According to r2SCAN+rVV10, amorphous Al39La37Mg24 oxide (remark: a learned potential made the glass) has a volumetric mass density of 4.577 g/cm³, a modulus of elasticity of 98.9 GPa, an average coordination number of the cations of 5.29, an avg. bond length of 2.176 Å and a ΔE_form of -3.35 eV per atom.
At the r2SCAN level, melt-quenched amorphous Hf-Si-O (cation ratio Hf:Si = 69:31) (remark: a learned potential made the glass) shows an εs of 13.2.
According to r2SCAN with HSE06's shift, melt-quenched amorphous boron silicon barium phosphorus oxide (Si/(B+Si+Ba+P) = 0.27, Ba/(B+Si+Ba+P) = 0.18, P/(B+Si+Ba+P) = 0.18) (remark: a learned potential made the glass) has a calculated optical band gap Eg from the Tauc plot of 7.08 eV and an index of refraction at 633 nm of 1.559.
At the r2SCAN level, amorphous Ta73Si27 oxide (remark: a learned potential made the glass) shows an εs of 12.0.
At the r2SCAN+rVV10 level, melt-quenched amorphous hafnium lanthanum yttrium oxide (La/(Hf+La+Y) = 0.22, Y/(Hf+La+Y) = 0.16) (remark: a learned potential made the glass) shows a volumetric mass density of 7.989 g/cm³, a modulus of elasticity of 121 GPa, an average coordination number of the cations of 6.54, an avg. bond length of 2.236 Å and a ΔE_form of -3.77 eV per atom.
At the r2SCAN with HSE06's shift level, melt-quenched amorphous tin silicon hafnium indium oxide (Si/(Sn+Si+Hf+In) = 0.22, Hf/(Sn+Si+Hf+In) = 0.14, In/(Sn+Si+Hf+In) = 0.06) (remark: a learned potential made the glass) shows a calculated optical band gap Eg from the Tauc plot of 3.16 eV and an index of refraction at 633 nm of 1.942.
At the r2SCAN with HSE06's shift level, amorphous Si81Na19 oxide (remark: a learned potential made the glass) shows a calculated optical band gap Eg from the Tauc plot of 6.71 eV and an index of refraction at 633 nm of 1.468.
At the r2SCAN level, melt-quenched amorphous SiAlBaON (25.4 at.% Si, 11.1 at.% Al, 3.2 at.% Ba, 39.2 at.% O and 21.1 at.% N) (remark: a learned potential made the glass) shows an εs of 7.61.
At the r2SCAN+rVV10 level, melt-quenched amorphous indium silicon zirconium oxide (Si/(In+Si+Zr) = 0.28, Zr/(In+Si+Zr) = 0.15) (remark: a learned potential made the glass) shows a volumetric mass density of 5.418 g/cm³, a modulus of elasticity of 95.4 GPa, an average coordination number of the cations of 5.27, an avg. bond length of 2.037 Å and a ΔE_form of -2.43 eV per atom.
At the r2SCAN with HSE06's shift level, melt-quenched amorphous S-Ge (32 at.% Ge, balance S) (remark: a learned potential made the glass; this method failed a lab check: Tauc gap, between like materials) shows a calculated optical band gap Eg from the Tauc plot of 2.35 eV.
At the r2SCAN+rVV10 level, amorphous Ga19Te81 (remark: a learned potential made the glass) shows a volumetric mass density of 5.483 g/cm³, a modulus of elasticity of 20.5 GPa, a mean number of nearest neighbours of 2.70, an avg. bond length of 2.730 Å and a ΔE_form of -0.0781 eV per atom.
At the r2SCAN+rVV10 level, melt-quenched amorphous hafnium aluminum zirconium lutetium oxide (Al/(Hf+Al+Zr+Lu) = 0.29, Zr/(Hf+Al+Zr+Lu) = 0.25, Lu/(Hf+Al+Zr+Lu) = 0.08) (remark: a learned potential made the glass) shows a volumetric mass density of 6.851 g/cm³, a modulus of elasticity of 144 GPa, an average coordination number of the cations of 5.88, an avg. bond length of 2.054 Å and a ΔE_form of -3.57 eV per atom.